{"compound": "Sr2Hf3S8", "space_group": "C2/m", "method": "r²SCAN+rVV10", "shortest Hf–S bond length [Å]": 2.48, "shortest Sr–S bond length [Å]": 2.92}